First-principles data

Formula	System	Theory	Remark	Result
amorphous MoO3 with 4.1 OH per nm² (a model of molybdenum's native oxide)	reaction O-H* + Hf(NMe2)4 → O-Hf(NMe2)3* + HNMe2 (Hf(NMe2)4 = tetrakis(dimethylamido)hafnium) at a full inhibitor layer of aniline (bound by aniline + OH* → C6H6N* + H2O; 2.7 per nm²), less one molecule per cell,, 1.46 nm² cell	r2SCAN+rVV10	not checked against measurements; one patch of a glass that a learned potential made	final-state energy with products adsorbed, relative to reactants at infinite separation -2.96 eV; ΔE<sub>rxn</sub> (separated reactants → separated products) -2.08 eV
reaction Ru(C6H6)(chd)* + O* → Ru(cyclo[CCHCHCHCHCH])(chd)* + OH* on Ru(10-15)	chd: 1,3-cyclohexadiene	RPBE//rev-vdW-DF2	this method puts whole depositions too far uphill	reaction energy for separately adsorbed reactants and products -1.57 eV
the reaction Mo((CH3)3CN)(N(CH3)2)2* → Mo(N(CH3)2)2* + (CH3)3CN* on Si-terminated Mo3Si(110)	-	r2SCAN+rVV10//rev-vdW-DF2	this method puts whole depositions too far uphill	reaction energy for separately adsorbed reactants and products -0.61 eV
NH<sub>2</sub>/NH-terminated a-Si<sub>3</sub>N<sub>4</sub> (4.3 NH<sub>2</sub> nm⁻², 4.3 NH nm⁻²)	etch step (*N)SiF3 + HCl(g) → *NH + SiClF3(g) (HCl breaking the last Si-N back bond; once the site has reacted with 2 HF), initial d(Si-F) = 1.58, 1.58, 1.58 Å and d(Si-N) = 1.67 Å at the reacting Si, 1.67 Å bond broken, cell area 1.16 nm²	rev-vdW-DF2//r2SCAN+rVV10	not checked against measurements; its edge-sharing tetrahedra may be unusually reactive; one patch of a glass that a learned potential made; one site of one small amorphous model; the surface is metastable, as it has a lower form	ΔE (separated reactants → separated products) 0.38 eV; energy of the adsorbed products relative to the separated reactants 0.09 eV; E<sub>des</sub> of the gaseous product 0.30 eV
fragmentation of surface-bound CH<sub>3</sub>CH into surface-bound CH<sub>3</sub> and CH on the silicon-terminated (10-11) face of MoSi<sub>2</sub> in its hexagonal form	-	rev-vdW-DF2	not checked against measurements	reaction energy for separately adsorbed reactants and products -0.02 eV
(0001)-oriented α-Al<sub>2</sub>O<sub>3</sub> with a hydroxylated surface containing 15.3 bridged OH groups/nm²	etch step *Al + *OH + HCl(g) + H2O(g) → *Al-Cl + H2O(g) + H2O(g) (HCl turning OH into H2O, with H2O as the proton's relay), periodic surface cell, 1.37 nm² in area	HSE06-D3(BJ)//r2SCAN+rVV10	not checked against measurements	ΔE<sub>rxn</sub> (separated reactants → separated products) 0.19 eV; reaction energy before product desorption, relative to the separated reactants -0.86 eV; co-desorption energy of the two gaseous products 1.05 eV
CH<sub>2</sub>CH(ads) → C<sub>2</sub>H<sub>2</sub>(ads) + H(ads) on Ni-terminated δ-Ni<sub>2</sub>Si(100) (axes b < a < c)	-	rev-vdW-DF2	not checked against measurements	reaction energy for separately adsorbed reactants and products 0.38 eV
the reaction CH3NCH* → CH3N* + CH* on Co(0001)	-	optB88-vdW//rev-vdW-DF2	not checked against measurements	reaction energy for separately adsorbed reactants and products -0.42 eV
amorphous HfO<sub>2</sub> at zero adsorbate coverage	ligand transfer O* + SF4 → O-SF3* + F*, which hands F to a top Hf atom (originally bonded to 5 O), periodic surface cell, 1.19 nm² in area	r2SCAN+rVV10	not checked against measurements; one patch of a glass that a learned potential made	reaction energy referenced to the separated reactants -2.76 eV
SiN:H (amorphous, H content 20 at.%, model Si<sub>44</sub>N<sub>62</sub>H<sub>26</sub>)	reaction Si-H + NH3 → Si-NH2 + H2 of one molecule with one Si-H bond, scissile bond 1.48 Å, one site picked for a low-lying TS, Si reaction center bound to H (1.48 Å), N (1.78 Å), N (1.81 Å) and N (1.82 Å), departing H bound to 1 Si	rev-vdW-DF2 on r2SCAN+rVV10 geometries	the same calculation in r2SCAN+rVV10 missed its lab check on reaction energies; the glass is a bond-switching model	reaction energy (relative to the gas-phase molecule and pristine glass, by-product in the gas phase, negative if exothermic) -0.87 eV
MoI<sub>2</sub>(a) → MoI(a) + I(a) on the Mo(110) surface with a preadsorbed oxygen density of 6.2 atoms/nm²	slab area 1.12 × 10⁻¹⁴ cm² per cell	r2SCAN+rVV10//rev-vdW-DF2	this method puts whole depositions too far uphill; the layer rearranges into a higher form than its reference, and a lower one may exist	reaction energy for separately adsorbed reactants and products 0.38 eV
dissociation of adsorbed CH<sub>3</sub>NCCH into adsorbed CH<sub>2</sub>NCCH and H on the Al/Co-terminated CoAl(110) surface	-	optB88-vdW//rev-vdW-DF2	not checked against measurements	reaction energy for separately adsorbed reactants and products -0.07 eV
breakup of surface-bound SiClOC(CH<sub>3</sub>)(CHC(CH<sub>3</sub>)(O)) into surface-bound acac and SiCl fragments on the PtSi(011) slab terminated by silicon (bulk cell edges b < a < c)	acac: acetylacetonate	r2SCAN+rVV10//rev-vdW-DF2	not checked against measurements	reaction energy for separately adsorbed reactants and products 0.84 eV
methylated amorphous SiO<sub>2</sub> with 2.8 × 10¹⁴ Si-CH<sub>3</sub>/cm² and 1.4 × 10¹⁴ OH/cm² (SiOCH model)	reaction O-H* + Ru(EtCp)2 → O-Ru(EtCp)* + EtCpH (Ru(EtCp)2 = bis(ethylcyclopentadienyl)ruthenium) at a full inhibitor layer of benzoic acid (bound by PhCOOH + OH* → C7H5O2* + H2O; 0.7 per nm²), 1.45 nm² of surface per supercell	HSE06-D3(BJ)//r2SCAN+rVV10	not checked against measurements; one patch of a glass that a learned potential made; the slab may have a lower form	final-state energy with products adsorbed, relative to reactants at infinite separation 1.15 eV
Mo(NH<sub>2</sub>)F<sub>5</sub>* → Mo(HF)(NH)F<sub>4</sub>* on the Mo/N-terminated β-Mo<sub>2</sub>N(001) surface	-	RPBE//rev-vdW-DF2	this method puts whole depositions too far uphill; a bond is so stretched that an adsorbate may be little more than its pieces	reaction energy for separately adsorbed reactants and products 1.15 eV
a-Ta<sub>2</sub>O<sub>5</sub> (4.7 OH/nm²)	reaction [C2H5O]* + Ru(tmm)(CO)3 → [C2H5O]Ru(tmm)(CO)2* + CO (Ru(tmm)(CO)3 = tricarbonyl(trimethylenemethane)ruthenium) at a full inhibitor layer of ethanol (bound by EtOH + OH* → C2H5O* + H2O; 4.7 per nm²), less one molecule per cell,, 1.27 nm² of surface per supercell	r2SCAN+rVV10	not checked against measurements; one patch of a glass that a learned potential made; the slab has a lower form	final-state energy with products adsorbed, relative to reactants at infinite separation 0.85 eV; ΔE<sub>rxn</sub> (separated reactants → separated products) 1.00 eV
I atom transfer from adsorbed AlFI<sub>2</sub> to the Al-terminated Al<sub>3</sub>Ti(110) surface, leaving AlFI*	-	r2SCAN+rVV10//rev-vdW-DF2	this method puts whole depositions too far uphill	reaction energy for separately adsorbed reactants and products 0.19 eV
CH<sub>2</sub>NCHC(CH<sub>2</sub>)O* + O* → CH<sub>2</sub>C(O)CHNCH* + OH* on Cu(111)	-	RPBE//rev-vdW-DF2	not checked against measurements	reaction energy for separately adsorbed reactants and products 0.16 eV
reaction Ni(acac)2* → Ni(CH3C(O)CC(CH3)O)(acac)* + H* on Al/Ni-terminated NiAl(110)	acac: acetylacetonate	RPBE//rev-vdW-DF2	this method puts whole depositions too far uphill	reaction energy for separately adsorbed reactants and products -0.24 eV
*CH<sub>3</sub>NHC → *CH<sub>2</sub>NHC + *H over Ni(111)	-	r2SCAN+rVV10//rev-vdW-DF2	not checked against measurements	reaction energy for separately adsorbed reactants and products 0.57 eV
the reaction TiBr4* → TiBr3* + Br* on Si/Ti-terminated C54-TiSi2(131) (axes a < b < c)	-	optB88-vdW//rev-vdW-DF2	this method puts whole depositions too far uphill	reaction energy for separately adsorbed reactants and products -0.96 eV
reaction SiN* → N* + Si* on Si-terminated MnP-type RhSi(011) (axes b < a < c)	-	optB88-vdW//rev-vdW-DF2	not checked against measurements	reaction energy for separately adsorbed reactants and products 0.78 eV
the reaction CH3C(CH3)NH* → CH3C(CH3)N* + H* on Co/Si-terminated CoSi(100)	-	r2SCAN+rVV10//rev-vdW-DF2	not checked against measurements; the slab's lower magnetic state isn't used	reaction energy for separately adsorbed reactants and products 0.20 eV
AlN(10-10), with one NH2 on each top Al and one H on each top N	reaction N-H* + N-Hf(NH2)3* → (N)2Hf(NH2)2* + NH3 (condensation; following N-H* + HfCl4 → N-HfCl3* + HCl and then N-HfCl3* + NH3 → N-HfCl2(NH2)* + HCl and then N-HfCl2(NH2)* + NH3 → N-HfCl(NH2)2* + HCl and then N-HfCl(NH2)2* + NH3 → N-Hf(NH2)3* + HCl; the grafted Hf is bonded to one NH and one NH2 of the surface), 0.93 nm² cell	ωB97M-V//r2SCAN+rVV10	not checked against measurements	reaction energy ΔE<sub>r</sub> to the isolated products 1.57 eV; reaction energy to infinitely separated products (best site among those sampled) -0.25 eV; ΔE<sub>r</sub> to the adsorbed product state, prior to desorption 0.30 eV; ΔE<sub>des</sub> of the gaseous product 1.27 eV